{"formula": "carbon tetrafluoride", "sg": "C2/c", "case": "at 8 GPa", "xc": "vdW-DF-C09", "remark": "without LO-TO splitting", "top zone-centre optical mode [1/cm]": 1284}
{"formula": "Hf2Fe2Ir2InGa", "sg": "P-4m2", "case": "in the unit cell of Hf2Fe2Ir2AlGa", "xc": "DFT-PBEsol", "density of states within about 0.4 eV of the Fermi energy [states/eV per atom]": 0.339}